Within r²SCAN+rVV10, a freestanding (100)-oriented tetragonal ZrO2 (P42/nmc) thin film with a thickness of 8 cation layers (uncapped and unpassivated, modeled in a 2×1 cell, hkl referred to a 3.6 × 3.6 × 5.2 Å unit cell) (remark: this method missed its lab check; it may have no barrier to the lower form; only metastable) is found to have a percentage change from bulk in the separation of cation layers 7 and 8 (labelled from the surface whose vacuum level is higher) of -16.2 %.